Computed values

Task: estimate the revTPSS result for VB in I41/amd (at 10 GPa).
Answer: density of states within about 0.2 eV of the Fermi level 0.317 states/eV per atom

Task: estimate the r2SCAN result for thallium tungsten oxide (Tl6WO12) in #148.
Answer: lattice constant a 9.783 Å, lattice constant c 9.416 Å, density 10.23 g/cm³, mean distance to the nearest neighbour 2.056 Å, shortest distance from O to its first shell of neighbours 1.933 Å and longest distance from O to its first shell of neighbours 2.414 Å

Task: estimate the AM05 result for half-Heusler HfPtPb in F-43m.
Answer: bulk modulus 142 GPa

Q: What does HSE06 give for ordered Mg0.25Cd0.5Hg0.25Te in #156 (remark: doubtful: two programs disagree under PBEsol)?
A: The calculated band gap is 1.19 eV.

Task: estimate the r2SCAN result for D019 Fe3Ga.
Answer: net moment 1.79 μB per atom

Task: estimate the PBEsol result for barium scandium niobium oxide (Ba2ScNbO6) in #38 (biaxially strained by -4.5% in the (010) plane, cell otherwise fixed) (remark: without LO-TO splitting).
Answer: top optical phonon 872 cm⁻¹

Task: estimate the PBEsol+SOC result for NpNi2 in R-3m.
Answer: density of states within about 0.4 eV of the Fermi level 1.913 states/eV per atom, largest spin moment on one atom 2.830 μB and largest orbital moment on one atom, in size 2.022 μB

Task: estimate the LDA result for yttrium scandium gallium nitride (YScGa2N4) in #119.
Answer: volume 11.1 Å³ per atom

Q: What does r2SCAN give for Na2CdBr4 in Cmmm (-0.75% uniaxial strain along [001])?
A: The mean electron mass is 0.39 electron masses.

Q: What does r2SCAN give for intermetallic FeCo3Pd in #11?
A: The mean distance from the Pd site to its 12 nearest neighbours is 2.623 Å.

Task: estimate the r2SCAN result for PbCd3SeTe3 in Pmm2 (remark: doubtful).
Answer: hole mass (harmonic mean over directions) 0.918 m_e

As measured, TiAg (P4/nmm) has a = 4.11 Å (tP4).
Task: estimate the r2SCAN result for B11 TiAg in P4/nmm.
Answer: lattice constant a 2.898 Å, lattice constant c 8.156 Å, density 7.548 g/cm³, mean distance to the nearest neighbour 2.843 Å, shortest distance from Ti to its first shell of neighbours 2.788 Å and longest distance from Ti to its first shell of neighbours 2.931 Å